Computed values

* LaIr2GaGe in P4/nmm, neutral Ga interstitial, 30-atom cell: r2SCAN meta-GGA maximum host-atom displacement Δr_max 1.090 Å
* Ba3 Ge2 In2 in Immm: PET-OMat-S (machine-learned potential) mean atomic volume 35.5 A^3/atom
* TiSi3C4 in Cm, (010) surface, 6.3 Å film: r2SCAN+D3(BJ)-ATM EA 3.58 eV
* Cu4 Ge1 in P4/nbm: PET-OMAD-S (machine-learned potential) (remark: doubtful: it relaxed to a cell whose proportions differ from the given one's by over 8%) formation energy from the elements 0.13 eV per atom
* Cl2 Pd1 Se6 in P21/c: HISS calculated maximum gap around the Fermi energy 2.347 eV, calculated electronic gap between occupied and empty levels 2.347 eV
* Br3 Cs1 Zn1 in C2/m, (1 1 0) face, 7.7 Å slab: WC (remark: doubtful: it includes the strain energy of another functional's geometry) surface energy γ 0.07 J/m²
* Ni1 Rh2 Ru7 in P3m1, platinum substitutional on rhodium (next to 6 Rh and 6 Ru), x_Pt = 16.7%: TM electronic density of states near the Fermi level (within about 0.4 eV) 1.032 states/eV per atom
* Au1 Ba1 Ga2, (11-20)-oriented film, thickness t ≈ 9 Å (ordered-cell indices), Al substitution at the outermost Ga sites: DFT-LDA vacuum work function 3.08 eV